Computed values

monoclinic Ag3 Se4 Te1 in C2/m; DFT (r2SCAN); calculated band gap in the presence of spin-orbit coupling 0.00 eV
LiNiZnGa in F-43m; DFT (r2SCAN); atomic volume 12.3 Å^3/atom
MgPt7Ge2Bi2 in I4/mmm; DFT (r2SCAN); Bi 6s orbital occupancy per atom 1.9; occupied Bi 6s band center relative to the Fermi level -11.04 eV; Bi 6p orbital occupancy per atom 3.0; occupied Bi 6p band center relative to the Fermi level -3.51 eV
Au(O2)F in C2221; r2SCAN+rVV10; average net Bader charge per Au atom 1.19 e; average net Bader charge per O atom -0.29 e; average net Bader charge per F atom -0.61 e
tetragonal Ac2 Al1 Rb1 S5 in I4/mcm; r2SCAN+rVV10; S 3p orbital occupancy per atom 4.8; barycentre of the filled part of the S 3p band referenced to the valence band edge Ev -2.16 eV
monoclinic Ac1 Al3 Eu1 O7 in P2_1; DFT (r2SCAN); magnetization M 0.58 μB per atom
hexagonal Be1 Na6 S4 in P6_3mc; DFT (r2SCAN); electric field gradient Vzz at Be -0.024 ×10²¹ V/m²; EFG asymmetry parameter η at the Be site 0.00; absolute value of the nuclear quadrupole coupling constant of beryllium 0.030 MHz; highest zero-field quadrupole resonance frequency of the Be nuclei 0.015 MHz
triclinic F6 Fe1 Sn1 in P-1; r2SCAN+U; maximum spin moment within an atomic sphere 3.49 Bohr magnetons
tetragonal Al1 Ca4 Zn1 in P4/mmm; DFT (r2SCAN); Zn 3d orbital occupancy per atom 10; occupied Zn 3d band center relative to the Fermi level -7.13 eV; Al 3p orbital occupancy per atom 3.1; occupied Al 3p band center relative to the Fermi level -1.35 eV
tetragonal Ir1 Pt1 Ti2 in P4/mmm; DFT (r2SCAN); Ti 3d orbital occupancy per atom 2.8; occupied Ti 3d band center relative to the Fermi level -2.34 eV; Ir 5d orbital occupancy per atom 8.0; occupied Ir 5d band center relative to the Fermi level -3.29 eV; Pt 5d orbital occupancy per atom 8.8; occupied Pt 5d band center relative to the Fermi level -4.31 eV
monoclinic Ba2 Mo1 O6 Y1 in C2/m; r2SCAN+U; electric field gradient Vzz at Mo 6.83 ×10²¹ V/m²; EFG asymmetry parameter η at the Mo site 0.08; absolute value of the nuclear quadrupole coupling constant of molybdenum 3.63 MHz; highest zero-field quadrupole resonance frequency of the Mo nuclei 1.09 MHz
monoclinic Ca2 Ni1 Si2 in C2/m; DFT (r2SCAN); electric field gradient Vzz at Ni 1.28 ×10²¹ V/m²; EFG asymmetry parameter η at the Ni site 0.06; absolute value of the nuclear quadrupole coupling constant of nickel 5.01 MHz; highest zero-field quadrupole resonance frequency of the Ni nuclei 2.51 MHz
orthorhombic Ba3 Ge4 in Cmmm; DFT (r2SCAN); average net Bader charge per Ba atom 1.21 e; average net Bader charge per Ge atom -0.91 e
orthorhombic Al1 La1 Pd1 in Pnma; DFT (r2SCAN); absorption cross section per unit volume of a small sphere in water from 400 to 700 nm 18 μm²/μm³; absorption cross section per unit volume of a small sphere in water from 700 to 1350 nm 4.4 μm²/μm³
tetragonal La1 Mn2 P2 in I4/mmm; DFT (r2SCAN); ε2^inter(3 eV) 12; ε2^inter(5 eV) 8.2
Ta6Mo5Ga in Immm; DFT (r2SCAN); unscreened plasma energy of the conduction electrons 4.27 eV; minimum Drude plasma frequency over polarization directions 4.04 eV; position of the lowest plasmon resonance 22.75 eV; solar energy absorption of an opaque layer 38 %; light transmittance τv of a 10 nm layer 17 %; width of the energy range where the principal components of Re ε differ in sign 0.00 eV
triclinic C9H6N2O in P-1; r2SCAN+rVV10; formation enthalpy 0.04 eV atom⁻¹
monoclinic C9H4N2O4Pb in P2_1/c; r2SCAN+rVV10; valence band DOS mass 9.2 m0; effective valence band density of states (300 K) 7e+20 cm^-3; ΔE(VB1–VB2) 0.00 eV
orthorhombic Ca2 Nb2 O7 in Cmc2_1; DFT (r2SCAN); elastic constant C44 20.0 GPa; elastic constant C55 88.7 GPa; elastic constant C66 68.1 GPa
cubic As12 Co4 Sr1 in Im-3; DFT (r2SCAN); bare plasma frequency ωpl 2.42 eV; RMS Fermi velocity 3.32 ×10⁵ m/s; interconnect figure of merit ρλ 29.8 ×10⁻¹⁶ Ω m²; spin polarization of the current 100 %
tetragonal Bi3 Ga1 Zr2 in P-4m2; DFT (r2SCAN); ε2^inter(0.5 eV) 35; ε2^inter(0.75 eV) 26; ε2^inter(1 eV) 26; ε2^inter(1.25 eV) 17; ε2^inter(1.5 eV) 20; ε2^inter(2 eV) 20
cubic Ba1 In2 Sr1 in Fm-3m; DFT (r2SCAN); atomic volume 36.1 Å^3/atom
trigonal Cs1 H8 Rb3 Zn2 in P-3m1; DFT (r2SCAN); ΔE(VB1–VB2) 0.09 eV
orthorhombic Be1 K1 Lu1 Te3 in Cmcm; r2SCAN+rVV10; average net Bader charge per K atom 0.81 e; average net Bader charge per Lu atom 1.81 e; average net Bader charge per Be atom 1.53 e; average net Bader charge per Te atom -1.38 e
CuAuZn3 in P21/m; DFT (r2SCAN); calculated bandgap energy 0.00 eV
orthorhombic Ca3 P1 Sb1 in Cmcm; r2SCAN+rVV10 shifted to the HSE06 gap; zero-frequency electronic refractive index 2.84; clamped-ion dielectric permittivity ε(∞) 8.07; optical constant n at 589 nm 3.34; birefringence Δn at long wavelengths 0.126; optical birefringence at 589 nm 0.392; direct-transition absorption onset at α = 1 × 10⁴ cm⁻¹ 1.39 eV
tetragonal Au2 Pd1 in I4/mmm; DFT (r2SCAN) (remark: metallic, and in good metals electrons carry most of the heat); ratio of bulk to shear moduli (K/G) 5.84; longitudinal sound velocity 3.47 km s⁻¹; transverse sound velocity 1.30 km s⁻¹; mean sound velocity vm 1.47 km s⁻¹; Debye temperature (ΘD) 172 K; minimal lattice thermal conductivity (k_min) 0.52 W/(m·K)
rhombohedral Ca3 La1 Rh8 in R3m; DFT (r2SCAN); absorption cross section per unit volume of a small sphere in water from 400 to 700 nm 17 μm²/μm³; absorption cross section per unit volume of a small sphere in water from 700 to 1350 nm 2.9 μm²/μm³
podlesnoite (BaCa2(CO3)2F2); DFT (r2SCAN); mean Bader basin volume V_Bader of Ba 24.4 Å³; mean Bader basin volume V_Bader of Ca 11.4 Å³; mean Bader basin volume V_Bader of C 2.8 Å³; mean Bader basin volume V_Bader of O 14.6 Å³; mean Bader basin volume V_Bader of F 15.6 Å³
Ba5Sm8Mn4O21 in I4/m; r2SCAN+U (remark: 4f levels left out); energy above the hull (EAH) 0.0 meV/atom; density ρ 6.98 g cm⁻³; net magnetic moment excluding 4f moments 0.00 μB per formula unit
hexagonal Co1 Cr1 Ir6 in P-6m2; DFT (r2SCAN); elastic constant C11 559 GPa; elastic constant C12 197 GPa; elastic constant C13 174 GPa; elastic constant C33 594 GPa; elastic constant C44 120 GPa
hexagonal Bi2 Ti1 Zr6 in P-62m; DFT (r2SCAN); width of the energy range where the principal components of Re ε differ in sign 0.00 eV; average imaginary part of the interband relative permittivity (800–2500 nm) 43